Mg1 Rh2 Ta1 (space group I4/mmm) / DFT-PBEsol / ρ0λ averaged over transport directions: 15.13 10⁻¹⁶ Ω m² / in-plane ρ0 × λ (⊥ c): 63.77 10⁻¹⁶ Ω m² / product of resistivity and electron mean free path along the c direction: 5.991 10⁻¹⁶ Ω m² / Voigt-Reuss-Hill Poisson ratio ν_VRH: 0.329 / polycrystalline longitudinal sound velocity: 5.231 km/s / transverse acoustic velocity vT in polycrystalline form: 2.638 km/s
Nb1 Zn2 (space group P6/mmm) / DFT-PBEsol / ρ0λ averaged over transport directions: 20.39 10⁻¹⁶ Ω m² / in-plane ρ0 × λ (⊥ c): 47.87 10⁻¹⁶ Ω m² / product of resistivity and electron mean free path along the c direction: 9.495 10⁻¹⁶ Ω m² / Voigt-Reuss-Hill Poisson ratio ν_VRH: 0.231 / polycrystalline longitudinal sound velocity: 5.843 km/s / transverse acoustic velocity vT in polycrystalline form: 3.455 km/s
Al1 Cu2 Ir1 (space group F-43m) / DFT-PBEsol / ρ0λ averaged over transport directions: 9.217 10⁻¹⁶ Ω m²
Hf1 Mg1 Sc1 (space group I4mm) / DFT-PBEsol / ρ0λ averaged over transport directions: 21.68 10⁻¹⁶ Ω m² / in-plane ρ0 × λ (⊥ c): 18.39 10⁻¹⁶ Ω m² / product of resistivity and electron mean free path along the c direction: 33.70 10⁻¹⁶ Ω m² / Voigt-Reuss-Hill Poisson ratio ν_VRH: 0.241 / polycrystalline longitudinal sound velocity: 4.367 km/s / transverse acoustic velocity vT in polycrystalline form: 2.552 km/s
L10 TaIr / DFT-PBEsol / ρ0λ averaged over transport directions: 6.228 10⁻¹⁶ Ω m² / in-plane ρ0 × λ (⊥ c): 6.072 10⁻¹⁶ Ω m² / product of resistivity and electron mean free path along the c direction: 6.564 10⁻¹⁶ Ω m² / Voigt-Reuss-Hill Poisson ratio ν_VRH: 0.322 / polycrystalline longitudinal sound velocity: 4.815 km/s / transverse acoustic velocity vT in polycrystalline form: 2.466 km/s
Cu1 Ga1 Ni2 (space group I-4m2), keeping the Ni2CuAl lattice / DFT-PBEsol / ρ0λ averaged over transport directions: 8.463 10⁻¹⁶ Ω m² / in-plane ρ0 × λ (⊥ c): 10.69 10⁻¹⁶ Ω m² / product of resistivity and electron mean free path along the c direction: 5.972 10⁻¹⁶ Ω m²
Al1 Ga1 Ta1 Zn1 (space group I-4m2) / DFT-PBEsol / ρ0λ averaged over transport directions: 15.18 10⁻¹⁶ Ω m² / in-plane ρ0 × λ (⊥ c): 15.93 10⁻¹⁶ Ω m² / product of resistivity and electron mean free path along the c direction: 13.88 10⁻¹⁶ Ω m² / Voigt-Reuss-Hill Poisson ratio ν_VRH: 0.233 / polycrystalline longitudinal sound velocity: 5.244 km/s / transverse acoustic velocity vT in polycrystalline form: 3.094 km/s
In1 Sc2 Se1 (space group R-3m) / DFT-PBEsol / ρ0λ averaged over transport directions: 17.64 10⁻¹⁶ Ω m² / in-plane ρ0 × λ (⊥ c): 16.53 10⁻¹⁶ Ω m² / product of resistivity and electron mean free path along the c direction: 20.37 10⁻¹⁶ Ω m² / Voigt-Reuss-Hill Poisson ratio ν_VRH: 0.281 / polycrystalline longitudinal sound velocity: 4.844 km/s / transverse acoustic velocity vT in polycrystalline form: 2.671 km/s
Ga1 Rh2 V1 (space group P4/mmm) / DFT-PBEsol / ρ0λ averaged over transport directions: 8.095 10⁻¹⁶ Ω m² / in-plane ρ0 × λ (⊥ c): 8.371 10⁻¹⁶ Ω m² / product of resistivity and electron mean free path along the c direction: 7.595 10⁻¹⁶ Ω m² / Voigt-Reuss-Hill Poisson ratio ν_VRH: 0.301 / polycrystalline longitudinal sound velocity: 6.096 km/s / transverse acoustic velocity vT in polycrystalline form: 3.252 km/s
Ba1 Cu2 Ni1 (space group R3m) / DFT-PBEsol / ρ0λ averaged over transport directions: 13.04 10⁻¹⁶ Ω m² / in-plane ρ0 × λ (⊥ c): 10.07 10⁻¹⁶ Ω m² / product of resistivity and electron mean free path along the c direction: 31.82 10⁻¹⁶ Ω m² / Voigt-Reuss-Hill Poisson ratio ν_VRH: 0.330
Au1 Ni1 Zr2 (space group P4mm) / DFT-PBEsol / ρ0λ averaged over transport directions: 13.28 10⁻¹⁶ Ω m² / in-plane ρ0 × λ (⊥ c): 12.50 10⁻¹⁶ Ω m² / product of resistivity and electron mean free path along the c direction: 15.18 10⁻¹⁶ Ω m² / Voigt-Reuss-Hill Poisson ratio ν_VRH: 0.328 / polycrystalline longitudinal sound velocity: 4.529 km/s / transverse acoustic velocity vT in polycrystalline form: 2.292 km/s
Ag1 Sb1 Sn2 (space group R-3m) / DFT-PBEsol / ρ0λ averaged over transport directions: 10.82 10⁻¹⁶ Ω m² / in-plane ρ0 × λ (⊥ c): 11.65 10⁻¹⁶ Ω m² / product of resistivity and electron mean free path along the c direction: 9.475 10⁻¹⁶ Ω m² / Voigt-Reuss-Hill Poisson ratio ν_VRH: 0.371 / polycrystalline longitudinal sound velocity: 3.346 km/s / transverse acoustic velocity vT in polycrystalline form: 1.515 km/s
Cu1 Ge2 Sr1 (space group R-3m) / DFT-PBEsol / ρ0λ averaged over transport directions: 17.22 10⁻¹⁶ Ω m² / in-plane ρ0 × λ (⊥ c): 15.72 10⁻¹⁶ Ω m² / product of resistivity and electron mean free path along the c direction: 21.29 10⁻¹⁶ Ω m² / Voigt-Reuss-Hill Poisson ratio ν_VRH: 0.310 / polycrystalline longitudinal sound velocity: 4.073 km/s / transverse acoustic velocity vT in polycrystalline form: 2.138 km/s
Ir1 Mg1 Zn1 (space group I4mm) / DFT-PBEsol / ρ0λ averaged over transport directions: 14.23 10⁻¹⁶ Ω m² / in-plane ρ0 × λ (⊥ c): 15.76 10⁻¹⁶ Ω m² / product of resistivity and electron mean free path along the c direction: 11.91 10⁻¹⁶ Ω m² / Voigt-Reuss-Hill Poisson ratio ν_VRH: 0.268 / polycrystalline longitudinal sound velocity: 4.374 km/s / transverse acoustic velocity vT in polycrystalline form: 2.463 km/s
Au2 Pt1 Zn1 (space group P4/mmm) / DFT-PBEsol / ρ0λ averaged over transport directions: 20.44 10⁻¹⁶ Ω m² / in-plane ρ0 × λ (⊥ c): 16.79 10⁻¹⁶ Ω m² / product of resistivity and electron mean free path along the c direction: 36.13 10⁻¹⁶ Ω m² / Voigt-Reuss-Hill Poisson ratio ν_VRH: 0.357 / polycrystalline longitudinal sound velocity: 3.929 km/s / transverse acoustic velocity vT in polycrystalline form: 1.851 km/s
Mg2 Pt1 Zn1 (space group P4/mmm) / DFT-PBEsol / ρ0λ averaged over transport directions: 9.360 10⁻¹⁶ Ω m² / in-plane ρ0 × λ (⊥ c): 9.157 10⁻¹⁶ Ω m² / product of resistivity and electron mean free path along the c direction: 9.794 10⁻¹⁶ Ω m² / Voigt-Reuss-Hill Poisson ratio ν_VRH: 0.343 / polycrystalline longitudinal sound velocity: 4.145 km/s / transverse acoustic velocity vT in polycrystalline form: 2.028 km/s
Cu1 Ir2 W1 (space group I4/mmm) / DFT-PBEsol / ρ0λ averaged over transport directions: 10.06 10⁻¹⁶ Ω m² / in-plane ρ0 × λ (⊥ c): 12.41 10⁻¹⁶ Ω m² / product of resistivity and electron mean free path along the c direction: 7.305 10⁻¹⁶ Ω m² / Voigt-Reuss-Hill Poisson ratio ν_VRH: 0.318 / polycrystalline longitudinal sound velocity: 5.165 km/s / transverse acoustic velocity vT in polycrystalline form: 2.671 km/s
Ni1 Ti2 W1 (space group P4/mmm) / DFT-PBEsol / ρ0λ averaged over transport directions: 8.843 10⁻¹⁶ Ω m² / in-plane ρ0 × λ (⊥ c): 7.549 10⁻¹⁶ Ω m² / product of resistivity and electron mean free path along the c direction: 13.46 10⁻¹⁶ Ω m² / Voigt-Reuss-Hill Poisson ratio ν_VRH: 0.352 / polycrystalline longitudinal sound velocity: 5.213 km/s / transverse acoustic velocity vT in polycrystalline form: 2.491 km/s
Cu1 Rh3 (space group I4/mmm) / DFT-PBEsol / ρ0λ averaged over transport directions: 6.193 10⁻¹⁶ Ω m² / in-plane ρ0 × λ (⊥ c): 5.143 10⁻¹⁶ Ω m² / product of resistivity and electron mean free path along the c direction: 10.46 10⁻¹⁶ Ω m² / Voigt-Reuss-Hill Poisson ratio ν_VRH: 0.301 / polycrystalline longitudinal sound velocity: 5.956 km/s / transverse acoustic velocity vT in polycrystalline form: 3.175 km/s
PtCdAg2 (space group P4mm) / DFT-PBEsol / ρ0λ averaged over transport directions: 10.60 10⁻¹⁶ Ω m² / in-plane ρ0 × λ (⊥ c): 10.32 10⁻¹⁶ Ω m² / product of resistivity and electron mean free path along the c direction: 11.20 10⁻¹⁶ Ω m² / Voigt-Reuss-Hill Poisson ratio ν_VRH: 0.356 / polycrystalline longitudinal sound velocity: 3.849 km/s / transverse acoustic velocity vT in polycrystalline form: 1.821 km/s
Au1 Cu1 Zn1 (space group P3m1) / DFT-PBEsol / ρ0λ averaged over transport directions: 8.429 10⁻¹⁶ Ω m² / in-plane ρ0 × λ (⊥ c): 8.287 10⁻¹⁶ Ω m² / product of resistivity and electron mean free path along the c direction: 8.727 10⁻¹⁶ Ω m² / Voigt-Reuss-Hill Poisson ratio ν_VRH: 0.378 / polycrystalline longitudinal sound velocity: 3.973 km/s / transverse acoustic velocity vT in polycrystalline form: 1.762 km/s
Mo2Al (space group I4/mmm) / DFT-PBEsol / ρ0λ averaged over transport directions: 9.147 10⁻¹⁶ Ω m² / in-plane ρ0 × λ (⊥ c): 9.960 10⁻¹⁶ Ω m² / product of resistivity and electron mean free path along the c direction: 7.863 10⁻¹⁶ Ω m² / Voigt-Reuss-Hill Poisson ratio ν_VRH: 0.303 / polycrystalline longitudinal sound velocity: 6.391 km/s / transverse acoustic velocity vT in polycrystalline form: 3.398 km/s
Ag1 Pt2 Ru1 (space group P4/mmm) / DFT-PBEsol / ρ0λ averaged over transport directions: 6.683 10⁻¹⁶ Ω m² / in-plane ρ0 × λ (⊥ c): 5.648 10⁻¹⁶ Ω m² / product of resistivity and electron mean free path along the c direction: 10.55 10⁻¹⁶ Ω m² / Voigt-Reuss-Hill Poisson ratio ν_VRH: 0.320 / polycrystalline longitudinal sound velocity: 4.647 km/s / transverse acoustic velocity vT in polycrystalline form: 2.393 km/s
trigonal BaSi2 (space group P-3m1), (11-20) in-plane biaxial strain of -2.25% / DFT-r2SCAN (remark: doubtful) / ρ0λ averaged over transport directions: 23.88 10⁻¹⁶ Ω m²
Ag1 Sn1 Y1 (space group P-6m2) / DFT-PBEsol / ρ0λ averaged over transport directions: 57.27 10⁻¹⁶ Ω m² / in-plane ρ0 × λ (⊥ c): 44.39 10⁻¹⁶ Ω m² / product of resistivity and electron mean free path along the c direction: 136.3 10⁻¹⁶ Ω m² / Voigt-Reuss-Hill Poisson ratio ν_VRH: 0.255 / polycrystalline longitudinal sound velocity: 4.324 km/s / transverse acoustic velocity vT in polycrystalline form: 2.480 km/s
Ir1 Ni1 (space group P4/mmm), keeping the IrRh lattice / DFT-PBEsol / ρ0λ averaged over transport directions: 5.121 10⁻¹⁶ Ω m² / in-plane ρ0 × λ (⊥ c): 4.896 10⁻¹⁶ Ω m² / product of resistivity and electron mean free path along the c direction: 5.641 10⁻¹⁶ Ω m²
Sc2NS (space group R3m) / DFT-PBEsol / ρ0λ averaged over transport directions: 16.11 10⁻¹⁶ Ω m² / in-plane ρ0 × λ (⊥ c): 12.15 10⁻¹⁶ Ω m² / product of resistivity and electron mean free path along the c direction: 46.24 10⁻¹⁶ Ω m² / Voigt-Reuss-Hill Poisson ratio ν_VRH: 0.215 / polycrystalline longitudinal sound velocity: 8.458 km/s / transverse acoustic velocity vT in polycrystalline form: 5.097 km/s
Au1 Cu1 Ta1 (space group P-6m2) / DFT-PBEsol / ρ0λ averaged over transport directions: 14.50 10⁻¹⁶ Ω m² / in-plane ρ0 × λ (⊥ c): 28.17 10⁻¹⁶ Ω m² / product of resistivity and electron mean free path along the c direction: 7.356 10⁻¹⁶ Ω m² / Voigt-Reuss-Hill Poisson ratio ν_VRH: 0.326 / polycrystalline longitudinal sound velocity: 4.430 km/s / transverse acoustic velocity vT in polycrystalline form: 2.249 km/s
B1 Te1 Ti2 (space group R-3m) / DFT-PBEsol / ρ0λ averaged over transport directions: 12.65 10⁻¹⁶ Ω m² / in-plane ρ0 × λ (⊥ c): 9.372 10⁻¹⁶ Ω m² / product of resistivity and electron mean free path along the c direction: 42.06 10⁻¹⁶ Ω m² / Voigt-Reuss-Hill Poisson ratio ν_VRH: 0.246 / polycrystalline longitudinal sound velocity: 6.171 km/s / transverse acoustic velocity vT in polycrystalline form: 3.582 km/s
Cu1 Pd1 Sc1 (space group I4mm) / DFT-PBEsol / ρ0λ averaged over transport directions: 11.09 10⁻¹⁶ Ω m² / in-plane ρ0 × λ (⊥ c): 11.26 10⁻¹⁶ Ω m² / product of resistivity and electron mean free path along the c direction: 10.78 10⁻¹⁶ Ω m² / Voigt-Reuss-Hill Poisson ratio ν_VRH: 0.370
Cu1 La1 Y1 Zn1 (space group P4mm) / DFT-PBEsol / ρ0λ averaged over transport directions: 12.60 10⁻¹⁶ Ω m² / in-plane ρ0 × λ (⊥ c): 11.57 10⁻¹⁶ Ω m² / product of resistivity and electron mean free path along the c direction: 15.29 10⁻¹⁶ Ω m² / Voigt-Reuss-Hill Poisson ratio ν_VRH: 0.322 / polycrystalline longitudinal sound velocity: 3.853 km/s / transverse acoustic velocity vT in polycrystalline form: 1.975 km/s
YCu2Al (space group R-3m) / DFT-PBEsol / ρ0λ averaged over transport directions: 13.55 10⁻¹⁶ Ω m² / in-plane ρ0 × λ (⊥ c): 11.32 10⁻¹⁶ Ω m² / product of resistivity and electron mean free path along the c direction: 22.40 10⁻¹⁶ Ω m² / Voigt-Reuss-Hill Poisson ratio ν_VRH: 0.287 / polycrystalline longitudinal sound velocity: 4.718 km/s / transverse acoustic velocity vT in polycrystalline form: 2.576 km/s